With DFT-r2SCAN, we obtain for V₅Ge [Cmmm, no. 65] a crystallographic density D_x of 6.801 g cm⁻³, an average distance from each atom to its closest neighbor of 2.557 Å, an a-axis lattice constant of 4.134 Å, a unit cell dimension b of 12.31 Å, a lattice constant c of 3.141 Å and a first-shell ⟨d⟩ at the V site of 2.737 Å.